{"formula": "MnNiSeTe", "sg": "P3m1", "xc": "DFT-LDA", "mean density of states in a window of roughly ±0.4 eV centred on EF [states/eV per atom]": 0.587, "spin polarisation of the electronic states near the Fermi level [%]": 7.74, "largest atomic spin magnetic moment [μ_B]": 3.761}
{"formula": "GeBi2SeTe3", "case": "sheet, two layers, turned 180°, Se over Bi", "xc": "rVV10", "unit-cell edge length a [Å]": 4.326, "mean NN distance [Å]": 3.018, "out-of-plane distance between the outermost atoms [Å]": 25.58, "centre-to-centre interlayer spacing [Å]": 14.21}
{"formula": "ScBiSe2Te", "case": "atomically thin sheet, bilayer, 180° twist, Te on top of Bi", "xc": "PBE+D3(BJ)", "unit-cell edge length a [Å]": 4.036, "mean NN distance [Å]": 2.829, "out-of-plane distance between the outermost atoms [Å]": 16.67, "centre-to-centre interlayer spacing [Å]": 9.815}
{"formula": "TiRu2Al", "sg": "P4/mmm", "xc": "revPBE", "remark": "doubtful: it includes the strain energy of another functional's geometry", "formation enthalpy [eV atom⁻¹]": -0.7}
{"formula": "InS", "case": "atomically thin sheet", "xc": "PBE+D3(BJ)", "conduction band minimum below the vacuum level [eV]": 4.5}
{"formula": "LuSc", "sg": "P-6m2", "xc": "PET-OMat-S (machine-learned potential)", "mean atomic volume [Å³ per atom]": 27}
{"formula": "ZrTiNb2Si4", "sg": "Pmmn", "case": "superlattice period 2 + 2", "xc": "PET-MAD-S 1.6 (machine-learned potential)", "formation enthalpy [eV atom⁻¹]": -0.4}
{"formula": "In6AsPSb4", "sg": "P3m1", "case": "1 + 1 superlattice", "xc": "rVV10", "remark": "doubtful: so small a gap may close between the k-points", "calculated Eg [eV]": 0.0}
{"formula": "SnSSe", "sg": "C2/m", "xc": "PBE+D3(BJ)", "unit-cell edge length a [Å]": 13.48, "cell parameter along the b axis [Å]": 3.758, "unit-cell edge length c [Å]": 6.492, "mass density [g/cm^3]": 5.280, "mean NN distance [Å]": 2.629, "angle β between the conventional lattice vectors a and c [°]": 118.5}
{"formula": "WMoCo3Ni3", "sg": "P3m1", "case": "superlattice period 2 + 2", "xc": "revPBE", "remark": "doubtful: it includes the strain energy of another functional's geometry", "formation enthalpy [eV atom⁻¹]": 0.0}
{"formula": "Mg2SSe", "sg": "R3m", "xc": "PBEsol+D3", "average electron effective mass [m₀]": 0.22}
{"formula": "Sb2SeTe2", "case": "atomically thin sheet, bilayer, parallel stacking, Se over Sb", "xc": "DFT-LDA", "remark": "doubtful", "ionization energy [eV]": 4.7}
{"formula": "SnTiSe4", "sg": "I-4", "xc": "HSEsol", "calculated Eg [eV]": 1.3}
{"formula": "HfSiO4", "sg": "I41md", "xc": "DFT (PBEsol)", "formation enthalpy [eV atom⁻¹]": -3.1, "observed": "HfSiO4 (hafnon (zircon structure), I41/amd): formation enthalpy = -2050.6 kJ/mol (298 K, drop solution calorimetry)"}
{"formula": "In2SeS", "case": "atomically thin sheet, two monolayers stacked with a 180° twist, selenium over hollow sites", "xc": "DFT-LDA", "calculated Eg [eV]": 0.9}
{"formula": "Mn2Cu2Cd2AlIn", "sg": "P4mm", "case": "superlattice period 1 + 1", "xc": "DFT (PBEsol)", "net magnetic moment μ [μB per atom]": 0.7}